| Compound | System | Functional | Remark | Result |
|---|---|---|---|---|
| fragmentation of a free BiH molecule into the Bi⁻ anion and atomic hydrogen upon electron capture | - | ωB97M-V//ωB97X-D3(BJ) | not checked against measurements | thermochemical threshold energy at 0 K 1.10 eV |
| gas-phase reaction Ir(iPr-amd)(CO)2 → Ir(iPr-amd)(CO) + CO | iPr-amd: N,N'-diisopropylacetamidinato | a collision-limit estimate on r2SCAN-D4//PBE0-D3(BJ) | not checked against measurements | log10 of an upper bound on the high-pressure rate constant in s⁻¹ (200 °C) -15.5; log10 of an upper bound on the high-pressure rate constant in s⁻¹ (300 °C) -9.7; log10 of an upper bound on the high-pressure rate constant in s⁻¹ (400 °C) -5.5 |
| pristine RuAl(110) | surface Ru atom (bonded to 6 Al and 4 Ru, and to C and Si of the adsorbate; 0.3 Å above the adsorbate-free surface's top heavy atom) beside reacted SiMe3(NHSiMe3) (split into C5H16NSi2 (on Ru) and CH3 (on Ru)), adsorbed at an areal density of 1.00/nm² | RPBE ΔSCF on r2SCAN+rVV10 geometries | its lab check passed, but had no case like this; its calibration, in a metal, may not carry over; other products may be lower | core-level Ru 3d5/2 binding energy (from the Fermi level, calibrated to one measured line) 279.09 eV |
| a-SiO₂ (4.1 Si-CH₃/nm²) | reaction MoCl5 → MoCl4* + Cl* (opening one of the surface's Si-O bonds), 1.45 nm² surface unit cell | r2SCAN+rVV10 | not checked against measurements; may include the release of crowding strain; one patch of a glass that a learned potential made; the slab may have a lower form | reaction energy (from the separated reactants to the adsorbed products) 1.18 eV |
| bare Cu(111) | C atom (bonded to O and W; one of 4 alike) of intact adsorbed W(CO)6, coverage 1.14 per nm² | r2SCAN+rVV10 | at best metastable, as a reacted form is lower | bond length C-O 1.14 Å; bond length C-W 2.06 Å; height above the adsorbate-free surface's top heavy atom 2.9 Å |
| CH₃C(CH₃)C(CH₃)CH₃ on CsCl-type RuSi(110) terminated by both Ru and Si | - | RPBE//rev-vdW-DF2 | the same calculation in rev-vdW-DF2 missed its lab check | adsorption energy (negative if bound) 0.79 eV; formation energy (against CH4(g) and H2(g)) 6.02 eV |
| the reaction CH3CH2CH2CH3* → CH3CH2CH2CH2* + H* on Ir(111) | - | RPBE//rev-vdW-DF2 | not checked against measurements | reaction energy (each species adsorbed separately) 0.15 eV |
| TiO₂ (rutile phase, 8-f.u. supercell, 4 Ti replaced with Ge) | single SQS, zero stress, space group Cm, ideal rutile axes with a ≤ b | PBEsol on r2SCAN+rVV10 geometries | this method missed its lab check | optical permittivity along a 5.70; optical permittivity along b 5.70; optical permittivity along c 6.64 |